{"compound": "TaV5Rh2", "space_group": "P-4m2", "method": "DFT (PBEsol)", "remark": "without LO-TO splitting", "highest zone-center phonon [cm-1]": 345}
{"compound": "MgScAuCu", "space_group": "F-43m", "system": "at the lattice parameters of MgScIrCu", "method": "DFT-LDA", "density of states within about 0.2 eV of the Fermi level [states/eV per atom]": 0.514, "mean Fermi velocity [10⁵ m/s]": 6.110}
{"compound": "LiIrSe2", "space_group": "R-3m", "system": "+3% biaxial strain in the (11-20) plane", "method": "DFT (PBEsol)", "volume [Å³/atom]": 18.9}
{"compound": "GaAlB2N4", "space_group": "R3m", "method": "DFT (PBEsol)", "static dielectric constant": 10.2}
{"compound": "ordered Hf0.2Zr0.8", "space_group": "Immm", "system": "(010) biaxial strain, ε = +1%", "method": "r2SCAN meta-GGA", "lattice constant a [Å]": 3.165, "lattice constant b [Å]": 5.045, "lattice constant c [Å]": 14.55, "density [g/cm³]": 7.768, "mean distance to the nearest neighbour [Å]": 2.970, "shortest distance from Zr to its first shell of neighbours [Å]": 2.909}
{"compound": "Cs2SeI4", "space_group": "I4/mmm", "system": "under biaxial strain of +2.4% in the (001) plane, other dimensions fixed", "method": "r2SCAN+D3(BJ)", "static dielectric constant": 6.8}
{"compound": "ZrTi2Se6", "space_group": "P-3m1", "method": "HSE06+D3(BJ)", "calculated band gap [eV]": 0.00}
{"compound": "ordered In0.4Ga0.2Al0.4N", "space_group": "R3m", "method": "SevenNet-0 (machine-learned potential)", "elastic constant C44 [GPa]": 62.87, "Poisson's ratio (Hill average)": 0.300, "Vickers hardness (empirical estimate) [GPa]": 11.34, "longitudinal speed of sound in a polycrystal [km/s]": 6.957, "transverse speed of sound in a polycrystal [km/s]": 3.721, "elastic Debye temperature [K]": 526.7}